Task: estimate the ωB97X-D3(BJ) result for gaseous RuF2(CO) (name: carbonyldifluororuthenium).
Answer: zero-point energy 0.318 eV, lowest harmonic wavenumber 105 cm-1 and highest harmonic wavenumber 2163 cm-1

Task: estimate the PBEsol result for the Ti_Ga defect in beta-Ga2O3 (octahedrally coordinated Ga site, q = +1).
Answer: on-site force constant of Ti (softest direction) 18.0 eV/Å², on-site force constant of Ti (intermediate direction) 20.8 eV/Å² and on-site force constant of Ti (stiffest direction) 24.7 eV/Å²

Q: What does DLPNO-CCSD(T)/CBS//B3LYP-D4 plus ωB97M-V/SMD solvation give for the aqueous reaction H2SO4 + Si(OH)3(NHSiH3) → SiH3(NH2) + Si(OH)3(OS(O)2(OH)) (undissociated molecules at 1 mol/L in pure water, no explicit solvent) (remark: checked against only a few measurements)?
A: The Gibbs energy of reaction at 25 °C is -23.3 kJ/mol.

Task: estimate the non-spin-polarized r²SCAN+rVV10//rev-vdW-DF2 in VASP result for the reaction Ti(N(CH3)2)* → Ti(CH3NCH2)* + H* on TiSi(210) (remark: the same calculation in rev-vdW-DF2 missed its lab check; these minima needn't be the lowest).
Answer: forward barrier from the local minimum just before the transition state 0.756 eV and reverse barrier from the local minimum just after the transition state 0.785 eV

Q: What does HSE06+rVV10 on r²SCAN+rVV10 geometries give for single In adatom on a free-standing pristine hexagonal SiO2 bilayer (remark: the same calculation in r2SCAN+rVV10 missed its lab check)?
A: The binding energy (at its deepest site, against the free atom, positive if bound) is 0.21 eV and the energy relative to the free atom (at the transition state for passing through) is 1.17 eV.

Task: estimate the ωB97M-V//r²SCAN+rVV10 result for the reaction Ru(PhEt)(Et-chd) → Ru(PhEt)* + Et-chd (with further changes of bonds; Ru(PhEt)(Et-chd) = (1-ethyl-1,4-cyclohexadiene)(ethylbenzene)ruthenium) on amorphous SiO2 with 4.1 OH per 100 Å² of surface (lateral cell area: 1.45 nm²) (remark: r2SCAN+rVV10 missed its lab check on barriers; a higher saddle may lie on the way; a lower path may exist; one patch of a glass that a learned potential made; other bonds change too; the adsorbed and transition states count from slightly different forms of the surface; the products lie above the transition state; the slab has a lower form).
Answer: activation barrier (from the adsorbed state) 1.77 eV

Q: What does B2GP-PLYP-D3(BJ)//ωB97X-D3(BJ) give for gaseous TiClI (name: chloroiodotitanium) (remark: not checked against measurements; a ground state's spin is unsure)?
A: The adiabatic electron affinity is 1.38 eV.

Task: estimate the optB88-vdW//r²SCAN+rVV10 result for the reaction Mo(MeCp)(CO)2(NO) → O* + C8H7MoNO2* (Mo(MeCp)(CO)2(NO) = dicarbonyl(methylcyclopentadienyl)(nitrosyl)molybdenum) on clean TiN(100) surface (lateral cell area: 1.16 nm²) (remark: not checked against measurements).
Answer: reaction energy (from the separated reactants to the adsorbed products, with the surface annealed) -3.98 eV

Q: What does r²SCAN on r²SCAN+rVV10 geometries give for a surface Hf atom (bonded to 5 O, and to Cl of the adsorbate; 0.8 Å below the adsorbate-free surface's top heavy atom; Hf-O 1.93 to 2.33 Å, Hf-adsorbate Cl 2.77 Å; one of 2 alike) beside reacted BCl3 (split into BCl2 (on Hf and O) and Cl (on Hf)) on bare monoclinic HfO2(001) (coverage 0.95 per nm²) (remark: the surface is metastable, as it has a lower form; other products may be lower)?
A: The Bader charge of Hf (ground state) is 2.56 e, the Bader charge of Hf (with the core hole, counting its charge) is 2.69 e and the range of the initial-state Hf 4f7/2 shifts over the like atoms (highest less lowest) is 0.11 eV.

Q: What does r²SCAN+rVV10 give for a C atom (bonded to 3 H and N; one of 4 alike) of intact adsorbed SiMe2(NMe2)2 on a-InGaZnO4 functionalized with OH at 6.9 groups/nm² (adsorbate coverage of 0.86 per nm²) (remark: one small patch, and a learned potential made the glass; the surface is metastable, as it has a lower form; a bond of the surface opens)?
A: The shortest bond length C-H is 1.09 Å, the longest bond length C-H is 1.10 Å, the bond length C-N is 1.47 Å and the height above the adsorbate-free surface's top heavy atom is 2.1 Å.

Task: estimate the optB88-vdW//r²SCAN+rVV10 result for the reaction MoCl5 → MoCl4* + Cl* at a full inhibitor layer of (dimethylamino)trimethylsilane (bound by SiMe3(NMe2) → SiC5H14N* + ½ H2; 1.8 per nm²), less one molecule per cell, on clean Pt(111) (lateral cell area: 1.67 nm²) (remark: not checked against measurements).
Answer: reaction energy (from the separated reactants to the adsorbed products) -3.06 eV

Q: What does ωB97M-V//ωB97X-D3(BJ) give for the gas-phase ion-pair formation e⁻ + YMe2 → YMe⁺ + CH3⁻ + e⁻ (remark: not checked against measurements)?
A: The thermochemical threshold energy at 0 K is 8.45 eV.

Task: estimate the DD-r²SCAN + one-dimensional multiphonon theory with HSE06 coupling result for the Zr_i defect in diamond cubic Si in Fd-3m (overall spin moment 3 μB when the defect charge is +1, 2 μB when it is 0) (remark: the spin is unsure; from an extrapolated curve; other routes probably dominate; such values missed their lab check badly, and real capture can be far faster).
Answer: direct multiphonon capture cross-section at 300 K (electron capture at charge +1) 6.2e-16 cm²

Task: estimate the ωB97M-V//ωB97X-D3(BJ) result for the gas-phase unimolecular decomposition of the RuF(NH2) cation to Ru(NH2) + F⁺ (remark: not checked against measurements).
Answer: dissociation energy at 0 K 13.66 eV

Q: What does rev-vdW-DF2 give for atomic H adsorbed on Al/Ni-terminated NiAl(110) precovered with 8.5 CH3 per nm² (simulation cell of 0.94 nm² in the surface plane)?
A: The net Bader charge on the adsorbate is -0.41 e, the work function change on adsorption is 0.03 eV and the highest harmonic wavenumber of the adsorbate is 1317 cm-1.

Q: What does CCSD(T)//ωB97X-D3(BJ) give for the gas-phase dissociative ionization e⁻ + Ta(NtBu)H → Ta(NtBu) + H⁺ + 2 e⁻ (remark: not checked against measurements; a ground state's spin is unsure; lacks the spin-orbit correction)?
A: The thermochemical threshold energy at 0 K is 16.20 eV.